First-principles data

PET-MAD-S 1.6 (machine-learned potential) predicts that a Bi-for-Po substitution (6-fold site) in RaPo3 in P4/mbm (1 in 24) has a substitution energy of 0.51 eV.
SCAN+rVV10 predicts that a Bi-for-Cd substitution in PbCdI4 in C2/m (1 in 6) (remark: doubtful: it includes the strain energy of another functional's geometry) has a substitution energy of 2.03 eV.
TM predicts that a Ca-for-Mg substitution in MgGa2Te4 in I-4 (1 in 5) (remark: doubtful: it includes the strain energy of another functional's geometry) has a substitution energy of -0.75 eV.
MS1 gives a Nb-for-Hf substitution in dihafnium silicide in I4/mcm (1 in 16) (remark: doubtful: it includes the strain energy of another functional's geometry) a substitution energy of 0.15 eV.
SOGGA predicts that a Se-for-O substitution in cubic rhenium(VI) oxide in Pm-3m (1 in 24) (remark: doubtful: it includes the strain energy of another functional's geometry) has a substitution energy of 4.25 eV.
PET-OMAD-S (machine-learned potential) gives Si substituting for Ge in Sc4Ir7Ge6 in Im-3m (1 in 12) a substitution energy of -0.67 eV.
r2SCAN+rVV10 gives a Cd-for-Bi substitution in Zn2BiVO6 in P-1 (1 in 4) a substitution energy of 2.28 eV.
PET-OMat-S (machine-learned potential) predicts that a Fe-for-Cr substitution (site 3 of 3) in MoCr7 in R-3m (1 in 28) has a substitution energy of 0.36 eV.
DFT-HSE06 gives Pd substituting for Cu in ZrCuGe2 in P4/nmm (1 in 8) a substitution energy of -0.54 eV.
PET-OMat-S (machine-learned potential) predicts that Co substituting for Ni in NiP2 in Pnnm (1 in 8) has a substitution energy of -0.37 eV.
DFT-PBEsol gives a Ge-for-Sc substitution in B1 scandium(III) nitride (1 in 27) a substitution energy of 5.12 eV.
r2SCAN+D4 predicts that a P-for-C substitution in BaCF in C2/m (1 in 8) has a substitution energy of 1.07 eV.